DFT results

orthorhombic YAg$_5$Te$_4$ (Immm) / r2SCAN+rVV10 / theoretical direct gap E$_g$^dir 0.32 eV / theoretical band gap with SOC 0.25 eV
orthorhombic Ba$_4$P (Fdd2) / r2SCAN+rVV10 / stiffness matrix element C$_{11}$ 28.2 GPa / stiffness matrix element C$_{12}$ 4.7 GPa / stiffness matrix element C$_{13}$ 6.8 GPa / stiffness matrix element C$_{22}$ 25.1 GPa / stiffness matrix element C$_{23}$ 10.2 GPa / stiffness matrix element C$_{33}$ 21.1 GPa
monoclinic Ba$_8$AgO$_2$ (C2/c) / r2SCAN+rVV10 / stiffness matrix element C$_{44}$ 4.5 GPa / stiffness matrix element C$_{55}$ 5.1 GPa / stiffness matrix element C$_{66}$ 4.7 GPa / stiffness matrix element C$_{15}$ 0.3 GPa / stiffness matrix element C$_{25}$ -0.3 GPa / stiffness matrix element C$_{35}$ 2.1 GPa
LaAu5Ga2 (Immm) / r²SCAN / CIELAB lightness L* 83 / redness (a*) -1 / yellowness (b*) 10 / metric chroma C*$_{ab}$ 10